Relaxed structures from a DFT study of In on P's site near the interface of Al2O3 on In-terminated InP(001)

They can include metastable forms and reference structures, such as a clean host or a free molecule. Learned potentials proposed many of the starting structures, and made any amorphous part.

A periodic cell (Al116H4In113O196P95, charge -2), relaxed in HSE06:
524
Lattice="11.8136 11.8136 0 -11.8136 11.8136 0 0.3338 0.4991 31.6408" pbc="T T T"
In -5.377 5.735 0.012
In -2.88 3.062 0.116
O -3.934 10.822 0.103
O 7.87 10.806 0.106
In -11.276 11.906 0.059
In 0.494 11.947 0.081
In -0.341 6.338 0.187
In -2.822 14.885 0.172
In -0.34 18.15 0.184
In 2.741 3.319 0.29
In 2.746 15.151 0.251
In -5.734 11.84 0.445
In 6.069 11.828 0.441
In -2.887 9.236 0.933
In 8.913 9.215 0.941
In -8.873 9.089 0.98
In 2.914 9.108 0.971
P 4.59 4.762 1.499
P -1.619 4.66 1.624
P 4.519 16.573 1.574
P -4.395 13.595 1.711
P 7.409 13.572 1.702
P -1.527 16.482 1.716
P 1.487 1.664 1.788
P 1.358 7.444 1.822
P -4.507 7.497 1.781
P 7.297 7.484 1.779
P 1.54 13.534 1.826
P -1.168 10.782 1.883
P 10.624 10.769 1.876
P 1.357 19.244 1.86
P -7.285 10.649 2.044
P 4.542 10.627 2.042
In -0.088 3.191 3.106
In 3.145 6.073 3.176
In -2.848 12.129 3.215
In 8.947 12.103 3.235
In 0.008 15.019 3.198
In -5.938 15.09 3.161
In 5.91 15.081 3.152
In 3.061 17.899 3.232
In -2.961 6.105 3.266
In 0.045 9.088 3.329
In -2.988 17.92 3.272
In 0.04 20.944 3.34
In -5.846 9.01 3.365
In 5.997 9.014 3.396
In 2.974 12.139 3.389
In -8.857 12.191 3.396
P -1.487 1.75 4.745
P -4.43 4.644 4.749
In 1.541 4.572 4.682
P -1.505 7.631 4.741
P -4.315 10.578 4.689
P 7.492 10.585 4.723
P 1.54 16.448 4.703
P -1.46 19.406 4.735
P -7.392 7.599 4.795
P 4.452 7.63 4.783
P -10.263 10.581 4.808
P 1.548 10.563 4.803
P -7.237 13.56 4.773
P -1.447 13.599 4.764
P 4.533 13.596 4.752
P -4.443 16.46 4.756
In 0.032 0.292 6.204
In -2.904 3.219 6.24
In -5.862 6.136 6.232
In 5.912 6.131 6.238
In 0.058 6.188 6.205
In -2.909 9.112 6.21
In 8.918 9.101 6.225
In -5.801 12.03 6.173
In 0.027 12.063 6.201
In 5.996 12.055 6.197
In -2.944 15.024 6.239
In 3.004 15.01 6.224
In 0.064 17.95 6.18
In 3.052 3.138 6.313
In -8.81 9.12 6.28
In 3.002 9.09 6.282
P -1.455 4.709 7.727
P -4.39 7.634 7.701
P 7.425 7.626 7.694
P -7.3 10.593 7.712
P -1.432 10.583 7.702
P 4.502 10.602 7.705
P 10.392 10.583 7.693
P -4.378 13.515 7.723
P 1.522 13.529 7.694
P 7.435 13.533 7.716
P -1.424 16.495 7.69
P 4.469 16.483 7.715
P 1.511 19.428 7.707
P 1.539 1.65 7.771
P 4.523 4.65 7.78
P 1.499 7.673 7.768
In 0.043 3.197 9.138
In 2.996 6.148 9.153
In -2.918 6.153 9.182
In -5.857 9.098 9.179
In 0.044 9.138 9.205
In 5.957 9.103 9.171
In -8.815 12.011 9.215
In -2.893 12.05 9.18
In 3.004 12.059 9.169
In 8.919 12.051 9.171
In -5.821 15.011 9.215
In 0.043 15.007 9.161
In 5.956 15.01 9.176
In -2.897 17.979 9.158
In 2.997 17.96 9.172
In 0.033 20.917 9.167
P 1.504 4.69 10.64
P 1.503 16.503 10.65
P -1.415 1.711 10.656
P -4.397 4.687 10.667
P -1.431 7.63 10.668
P 4.491 7.606 10.652
P -4.373 10.569 10.662
P 1.509 10.622 10.678
P 7.44 10.572 10.654
P -7.332 13.528 10.661
P -1.411 13.526 10.665
P 4.469 13.546 10.654
P -4.337 16.505 10.673
P -1.421 19.432 10.665
P 4.488 19.412 10.661
P 1.5 22.359 10.684
In -2.885 3.214 12.09
In 2.983 3.213 12.079
In 0.045 6.15 12.138
In 5.986 6.157 12.14
In -2.91 9.084 12.129
In 2.969 9.071 12.062
In 8.904 9.084 12.12
In -5.831 12.077 12.111
In 5.98 12.082 12.099
In -2.864 15.033 12.117
In 2.982 15.029 12.099
In 2.964 20.856 12.093
In 11.849 12.044 12.153
In 0.043 12.065 12.181
In 0.044 17.962 12.157
In 5.971 17.962 12.162
P -7.352 10.543 13.487
P 4.462 10.553 13.481
P 1.5 1.781 13.59
P -1.419 4.654 13.628
P 4.481 4.657 13.58
P 1.515 7.645 13.626
P -1.47 10.562 13.63
P 10.343 10.555 13.625
P -4.351 13.581 13.577
P 1.502 13.609 13.618
P 7.455 13.582 13.572
P 4.47 16.468 13.603
P -4.326 7.591 13.659
P 7.492 7.593 13.654
P -1.407 16.468 13.654
P 1.511 19.441 13.654
In -8.786 12.063 14.907
In 3.031 12.062 14.915
In 2.998 6.117 15.034
In -5.835 9.17 14.971
In 5.979 9.174 14.962
In -0.046 9.039 15.111
In -2.909 12.109 15.07
In 8.902 12.107 15.059
In -5.874 14.995 15.062
In 5.941 14.99 15.069
In 2.993 17.922 15.065
In -0.052 20.854 15.119
In 0.024 3.2 15.155
In -2.859 6.078 15.165
In 0.028 15.02 15.187
In -2.863 17.898 15.172
P 4.599 7.586 16.434
P 1.401 10.749 16.381
P -7.175 13.288 16.448
P 4.601 19.398 16.445
P 1.402 22.564 16.378
P -4.548 10.77 16.473
P 7.263 10.773 16.468
P 4.64 13.286 16.456
P 1.559 4.697 16.588
P 10.392 13.472 16.639
P -4.394 16.395 16.635
P 7.424 16.394 16.634
P 1.558 16.511 16.617
P -1.321 7.455 16.733
P -1.422 13.472 16.653
P -1.326 19.271 16.74
In 2.952 9.111 17.436
In 2.953 20.927 17.436
In -3.012 9.112 17.529
In 8.797 9.115 17.526
In -8.778 14.745 17.65
In 3.037 14.739 17.659
In -5.504 6.43 17.962
In 6.304 6.434 17.958
In 0.3 0.452 18.163
In 0.3 12.26 18.171
In -2.999 14.796 18.158
In 8.819 14.792 18.152
O 1.485 7.941 18.362
O 1.483 19.76 18.361
In 0.466 6.159 18.45
In -5.78 12.158 18.452
In 6.034 12.157 18.456
In 0.458 17.98 18.463
O -4.527 8.102 18.595
O 7.281 8.104 18.592
O 1.491 2.031 18.776
O 1.492 13.838 18.782
O -4.063 13.212 19.145
O 7.753 13.212 19.143
O -7.407 15.116 19.16
O 4.412 15.114 19.163
H -2.235 4.033 19.29
O -9.129 10.125 19.303
O 2.684 10.12 19.304
O 8.615 10.219 19.349
H -2.244 15.856 19.295
O -3.197 10.218 19.351
O 3.337 5.967 19.678
Al 1.308 8.988 19.746
O 3.338 17.778 19.677
Al 1.309 20.809 19.743
O -6.187 10.242 19.813
O 5.626 10.243 19.812
O -7.505 12.478 19.755
O 4.306 12.477 19.757
O 0.659 4.586 19.904
Al -4.687 9.283 19.914
Al 7.125 9.284 19.913
O 0.659 16.398 19.909
Al 4.558 4.805 20.005
O -0.392 9.339 20.006
Al 4.56 16.617 20.006
O -5.784 17.626 19.956
O 6.032 17.623 19.958
O -0.392 21.154 20.007
O -0.313 11.785 20.085
O 11.503 11.787 20.078
Al 1.09 2.911 20.236
Al 1.089 14.723 20.239
Al -1.731 10.64 20.325
Al 10.082 10.643 20.322
Al -7.846 10.83 20.321
Al 3.966 10.828 20.321
O -0.122 6.929 20.618
O -0.126 18.74 20.618
Al -7.467 14.029 20.745
Al 4.349 14.028 20.746
O -0.433 2.456 21.007
Al -3.888 13.221 20.956
Al 7.929 13.222 20.954
O -0.438 14.268 21.003
O 2.237 8.307 21.1
O -5.598 13.981 21.124
O 6.218 13.98 21.123
Al 3.039 18.594 21.148
O 2.236 20.121 21.095
O 2.56 2.916 21.228
Al 3.039 6.781 21.151
O 2.561 14.728 21.228
O -2.324 12.247 21.332
O 9.493 12.249 21.327
Al 0.392 5.48 21.391
O -4.69 8.212 21.376
O 7.122 8.214 21.374
Al 0.391 17.293 21.394
Al -5.655 6.696 21.53
Al 6.157 6.697 21.529
Al -0.872 8.322 21.496
Al -0.874 20.138 21.494
O -2.276 9.518 21.593
O -7.102 15.81 21.59
O 4.713 15.808 21.591
O -2.277 21.336 21.592
O -3.318 14.858 21.696
O 8.499 14.858 21.696
Al -0.479 12.599 21.795
Al 11.34 12.598 21.789
O -8.662 10.631 21.979
O 3.152 10.63 21.981
Al -1.59 3.239 22.136
O 2.057 5.624 22.132
O 4.497 6.883 22.134
O -4.548 11.946 22.136
O 7.271 11.947 22.134
Al -1.593 15.052 22.131
Al -5.159 15.47 22.126
Al 6.658 15.469 22.125
O 2.056 17.44 22.133
O 4.497 18.695 22.13
O -7.575 12.961 22.339
O 4.243 12.961 22.34
O -0.939 4.873 22.4
O -0.942 16.685 22.401
O -10.608 12.702 22.544
O 1.205 12.699 22.542
O -4.941 17.236 22.544
O 6.875 17.235 22.545
Al 3.018 4.058 22.592
O -1.982 7.369 22.629
Al 2.128 9.238 22.622
Al 3.017 15.871 22.589
O -1.986 19.184 22.622
Al 2.128 21.052 22.616
Al -3.375 8.547 22.67
O 0.311 9.033 22.68
Al -3.377 20.364 22.668
O 0.311 20.845 22.678
Al -5.901 12.867 22.81
Al 5.917 12.866 22.81
Al -2.9 11.505 23.004
Al 8.918 11.505 23.001
Al -8.997 12.113 22.996
Al 2.818 12.114 22.99
O -1.003 11.439 23.193
O 10.815 11.44 23.184
O -0.881 2.284 23.449
O -0.883 14.088 23.439
O -5.36 14.467 23.568
O 6.458 14.467 23.568
Al -1.626 17.825 23.649
Al -1.619 6.008 23.654
O 1.568 3.703 23.767
O 2.851 8.083 23.779
O -3.309 9.964 23.841
O 8.505 9.965 23.84
O 1.563 15.515 23.759
O 2.854 19.9 23.771
O 4.101 4.73 23.873
O 4.098 16.542 23.87
Al 0.986 2.018 23.955
Al 3.779 6.543 23.979
O -4.242 7.691 24.015
O 7.57 7.693 24.012
Al -0.079 10.203 23.972
Al 0.988 13.828 23.952
Al 3.774 18.356 23.974
Al -0.077 22.019 23.968
Al -4.648 6.006 24.245
O 1.752 10.312 24.224
O -3.037 12.908 24.151
O 8.785 12.907 24.15
Al -4.653 17.823 24.245
O 1.755 22.13 24.217
O -2.942 5.184 24.444
O -2.945 16.999 24.439
O -9.068 13.019 24.542
O 2.742 13.021 24.536
O -0.144 6.337 24.598
O -5.712 12.228 24.58
O 6.109 12.228 24.578
O -0.15 18.155 24.59
Al -4.539 13.531 24.794
Al 7.282 13.53 24.791
O 5.276 18.652 24.845
Al 1.137 5.085 24.872
O 5.278 6.84 24.852
Al 1.127 16.9 24.857
Al -1.582 13.448 25.105
Al 10.231 13.454 25.115
Al 2.363 8.952 25.242
Al 2.364 20.768 25.233
Al -3.675 8.947 25.279
Al 8.135 8.948 25.278
O 0.203 1.412 25.412
O 2.571 5.939 25.383
O -0.852 9.554 25.409
O 0.203 13.225 25.408
Al -6.829 16.343 25.389
Al 4.983 16.344 25.382
O -5.092 16.56 25.407
O 6.72 16.561 25.408
O 2.558 17.757 25.367
O -0.853 21.372 25.404
O -5.488 9.562 25.574
O 6.324 9.564 25.575
O -2.401 7.578 25.748
O -2.402 19.395 25.742
Al -3.355 4.127 25.901
Al -0.488 7.751 25.876
Al -3.355 15.938 25.892
Al -0.49 19.57 25.868
O -1.651 3.326 25.982
Al -6.439 8.16 26.042
O -1.653 15.133 25.967
Al 5.375 8.162 26.051
Al -5.772 11.235 26.06
Al 6.045 11.238 26.059
Al -8.166 13.195 26.066
Al 3.644 13.195 26.059
O -7.245 14.759 26.128
O 4.56 14.761 26.121
O -4.034 14.303 26.228
O 7.786 14.303 26.224
O 3.694 20.552 26.341
O 1.209 8.301 26.371
O 3.694 8.742 26.351
O 0.992 16.089 26.439
O 1.208 20.117 26.359
O 1.004 4.272 26.453
O -2.123 12.273 26.488
O 9.685 12.277 26.494
O -7.283 11.804 26.738
O 4.533 11.812 26.731
O -3.257 9.721 26.874
O 8.558 9.72 26.874
Al -1.577 10.514 26.883
Al 10.235 10.517 26.878
Al 0.714 0.973 27
O 4.471 5.312 27.003
Al 0.708 12.786 26.998
O 4.448 17.129 26.985
Al 2.585 5.08 27.149
Al 2.572 16.893 27.13
O -0.751 6.532 27.206
Al -2.515 6.643 27.237
O -5.287 7.448 27.231
O 6.542 7.446 27.225
O 0.215 11.171 27.238
Al -0.446 15.406 27.241
O -0.75 18.354 27.201
Al -2.514 18.461 27.231
O 0.218 22.983 27.232
Al -0.436 3.591 27.251
O -9.459 13.245 27.306
O 2.349 13.243 27.3
O -3.215 5.055 27.433
O -4.914 12.086 27.402
O 6.899 12.09 27.403
O -3.194 16.864 27.423
Al -3.422 13.095 27.586
Al 8.385 13.108 27.599
Al 2.567 8.08 27.744
Al 2.566 19.89 27.728
Al -7.028 15.448 27.892
Al 4.762 15.452 27.879
O -0.322 1.987 28.033
O -0.315 13.81 28.037
O 1.893 6.423 28.108
O 1.892 18.235 28.094
Al -4.183 8.867 28.235
Al 7.634 8.864 28.238
Al 5.516 18.136 28.25
Al 5.541 6.321 28.255
O 3.027 15.6 28.347
O 3.05 3.788 28.357
O -1.031 9.434 28.413
O -1.024 21.239 28.406
O 4.134 7.536 28.518
Al -6.456 12.16 28.54
Al 5.362 12.173 28.534
O 4.124 19.351 28.516
Al 0.242 6.133 28.577
O -3.001 7.484 28.647
O -5.76 9.678 28.594
O 6.061 9.675 28.597
O -6.959 13.877 28.619
O 4.849 13.889 28.619
O -5.668 16.431 28.626
O 6.103 16.441 28.613
Al 0.243 17.951 28.567
O -2.994 19.294 28.648
O -3.256 14.491 28.723
O 8.483 14.504 28.741
O -0.159 4.427 28.824
O 1.972 9.528 28.838
Al 0.379 10.374 28.778
O -0.159 16.245 28.816
O 1.982 21.329 28.818
Al 0.39 22.173 28.762
Al -8.779 13.739 28.945
Al 3.031 13.732 28.934
Al -3.936 16.062 28.895
Al 7.822 16.079 28.898
O -2.628 12.135 29.04
O 9.191 12.153 29.051
O -8.15 11.934 29.331
O 3.669 11.945 29.31
Al 10.66 13.032 29.428
Al -1.182 13.052 29.42
Al -6.663 8.544 29.545
Al 5.152 8.548 29.551
Al -1.835 8.413 29.669
O -3.373 9.553 29.728
O 8.457 9.559 29.723
Al -1.83 20.227 29.669
O -0.373 7.118 29.816
O -0.354 18.934 29.817
O -5.733 7.082 29.92
O 6.108 7.092 29.904
Al -8.804 10.479 29.943
Al 3.007 10.506 29.945
O -0.052 11.721 29.897
O -0.038 23.508 29.894
Al -3.792 11.213 29.992
Al 8.026 11.216 29.993
O -5.39 12.026 30.025
O 6.425 12.027 30.02
O 1.68 2.132 30.1
O 1.707 13.959 30.129
Al 0.544 3.491 30.197
Al 0.554 15.309 30.179
O -3.772 4.837 30.597
O -3.657 16.639 30.584
O -0.95 2.498 30.709
O -7.657 9.355 30.694
O 4.148 9.372 30.687
O -0.929 14.316 30.721
H 4.234 14.878 30.84
H -7.631 14.808 30.851
O 1.273 4.727 31.205
O 1.268 16.55 31.199
O -1.471 8.481 31.413
O -9.734 10.768 31.389
O 2.112 10.874 31.396
O -1.474 20.269 31.419
In -5.019 17.991 31.609
